Calculated properties

r2SCAN meta-GGA run on Ba3Ni2Sn7 (Cmmm) finished: distance between the nearest nickel and tin atoms = 2.59 Å, distance between the nearest barium and tin atoms = 3.40 Å
r2SCAN meta-GGA run on monoclinic La6Pd2PtN (P21/c, No. 14) finished: distance between the nearest lanthanum and nitrogen atoms = 2.54 Å, distance between the nearest lanthanum and platinum atoms = 2.89 Å, distance between the nearest lanthanum and palladium atoms = 2.98 Å
r2SCAN+rVV10 run on C9H10Br2N2O3 (P-1) finished: distance between the nearest carbon and bromine atoms = 1.85 Å
r2SCAN+rVV10 run on monoclinic C11H7ClFN3O (Cc, No. 9) finished: distance between the nearest carbon and chlorine atoms = 1.73 Å
r2SCAN+rVV10 run on monoclinic AsSe5 (Cm, No. 8) finished: nearest-neighbour Se–Se distance = 2.32 Å, distance between the nearest arsenic and selenium atoms = 2.47 Å
r2SCAN meta-GGA run on BaY3Ru (Pmma) finished: distance between the nearest yttrium and ruthenium atoms = 2.71 Å, distance between the nearest barium and yttrium atoms = 3.89 Å
r2SCAN meta-GGA run on tetragonal Mg3Rh4Ga (P4/mmm, No. 123) finished: distance between the nearest magnesium and rhodium atoms = 2.62 Å, distance between the nearest rhodium and gallium atoms = 2.62 Å
r2SCAN+U run on triclinic Ba2Cu2Te4O11Br2 (P-1, No. 2) finished: distance between the nearest tellurium and oxygen atoms = 1.87 Å, distance between the nearest copper and oxygen atoms = 1.95 Å, distance between the nearest barium and oxygen atoms = 2.86 Å, distance between the nearest copper and bromine atoms = 3.15 Å
r2SCAN meta-GGA run on monoclinic SrY2F8 (C2, No. 5) finished: distance between the nearest yttrium and fluorine atoms = 2.19 Å, distance between the nearest strontium and fluorine atoms = 2.51 Å
r2SCAN meta-GGA run on tetragonal YNiCuGa2 (I-4m2, No. 119) finished: distance between the nearest copper and gallium atoms = 2.38 Å, distance between the nearest nickel and gallium atoms = 2.38 Å, distance between the nearest yttrium and gallium atoms = 3.16 Å
r2SCAN meta-GGA run on tetragonal LaSbO4 (I41/a, No. 88) finished: distance between the nearest antimony and oxygen atoms = 1.89 Å, distance between the nearest lanthanum and oxygen atoms = 2.49 Å
r2SCAN meta-GGA run on monoclinic Ca3Au2Zn4 (C2/m, No. 12) finished: nearest-neighbour Zn–Zn distance = 2.51 Å, distance between the nearest gold and zinc atoms = 2.60 Å, distance between the nearest calcium and gold atoms = 3.15 Å, distance between the nearest calcium and zinc atoms = 3.15 Å
r2SCAN meta-GGA run on monoclinic CoNi5Rh4 (C2/m, No. 12) finished: distance between the nearest nickel and rhodium atoms = 2.52 Å, distance between the nearest cobalt and rhodium atoms = 2.54 Å, nearest-neighbour Ni–Ni distance = 2.54 Å
r2SCAN meta-GGA run on orthorhombic LaRh2Ga3 (Cmcm, No. 63) finished: distance between the nearest rhodium and gallium atoms = 2.47 Å, distance between the nearest lanthanum and gallium atoms = 3.11 Å
r2SCAN meta-GGA run on La5CoIn2 (Pbam) finished: distance between the nearest lanthanum and cobalt atoms = 2.53 Å, distance between the nearest lanthanum and indium atoms = 3.31 Å
r2SCAN+rVV10 run on triclinic C12H16ClCuN4O5 (P-1, No. 2) finished: distance between the nearest hydrogen and carbon atoms = 1.08 Å, distance between the nearest carbon and oxygen atoms = 1.14 Å, distance between the nearest nitrogen and carbon atoms = 1.34 Å, distance between the nearest oxygen and chlorine atoms = 1.44 Å, distance between the nearest copper and carbon atoms = 1.77 Å